Simulation summary

MACE-MPA-0 (machine-learned potential) predicts that gallium mononitride(10-10) (thickness t = 5.6 Å) has a γ_surf of 1.38 J m⁻².
RPBE gives Co substituting for Li in LiNaAg2O2 (C2/c) (1 in 4) (remark: doubtful: it includes the strain energy of another functional's geometry) a substitution energy E_sub of 2.85 eV.